Calculated properties

When germanium segregated at the Mo(110)∥Si-terminated 3C-SiC(111) coincidence interface (lowest-energy site, one solute atom per 0.84 nm², 6:5 surface unit cell match, twist angle 19.5°, SiC strain 2.3% and 0.2%) is calculated with r2SCAN (remark: an idealized interface, with no sites tried inside the SiC), the shortest Ge–Mo interatomic distance involving the solute is 2.50 Å, the Bader charge on the Ge solute atom is -0.65 e, the on-site moment of the Ge solute by Hirshfeld population analysis is 0.00 μB and the Voronoi volume V_V of solute Ge is 15.9 Å³.